First-principles data

| Crystal | Space group | System | Theory | Superconducting temperature with 0.1 holes per atom in r2SCAN [K] | Superconducting temperature by anisotropic theory with 0.1 holes per atom in r2SCAN [K] | Electron-phonon coupling λ with 0.1 holes per atom in r2SCAN | Logarithmic mean energy of the phonons that couple with 0.1 holes per atom in r2SCAN [meV] |
|---|---|---|---|---|---|---|---|
| Li2CuAs | F-43m | carriers: holes, per-atom: 0.1 | r²SCAN | 0.0 | 0.0 | 0.22 | 18.2 |
| Li2BiSbSe4 | R-3m | carriers: holes, per-atom: 0.1 | r²SCAN | 14.1 | 15.0 | 2.43 | 5.7 |
| tin selenide | R3m | carriers: holes, per-atom: 0.1 | r²SCAN | 4.3 | 4.5 | 0.81 | 7.8 |